formula	system	theory	potential energy change at 9.83 fs [eV]	potential energy change at 20.48 fs [eV]	potential energy change at 34.36 fs [eV]	potential energy change at 51.15 fs [eV]	potential energy change at 69.59 fs [eV]	potential energy change at 93.03 fs [eV]
surface formed when 3.4 Cl atoms per nm² are added to clean Si(100) with p(2×2) dimer buckling	recoil ejection of SiCl from the surface, kick along the outward normal to the group SiCl as a whole, which has 3 Si-Si bonds to the surface and whose Si lies 1.94 Å below the highest atom, 1.18 nm² cell at 0 K, one trajectory after a recoil of 9.252 eV	r²SCAN molecular dynamics	0.93	2.74	4.64	5.66	6.25	6.41